Si, complex formed by substitutional Al and substitutional Te, charge 0, spin 1/2, about C3v symmetry, nucleus: Si with 4 Si at 2.36 Å, 4.49 Å from the atom with the most spin, mean of 3 alike; HSE06 (remark: the cell is far too small for this state; the isotropic part lacks core polarization); smallest-magnitude principal value of the ²⁹Si hyperfine tensor -21.0 MHz; ²⁹Si A-tensor principal component of second-largest magnitude -21.2 MHz; ²⁹Si A-tensor eigenvalue of greatest magnitude -21.3 MHz